DFT results

## Bi4Si3O12 in I-43d, Cd at the Bi position (Cd_Bi), 1 out of 8
optPBE-vdW results
remark: doubtful: it includes the strain energy of another functional's geometry
substitution energy E_sub: 2.41 eV

## BiSO in I4/mmm, neutral vacancy on the Bi sublattice (V_Bi), 30-atom simulation cell
r²SCAN+D3(BJ) results
remark: doubtful: the moment doesn't fit the electron count, so bands are partly filled on this k-mesh
total magnetic moment per cell: 2.704 μB
highest spin moment of any atom: 0.203 μB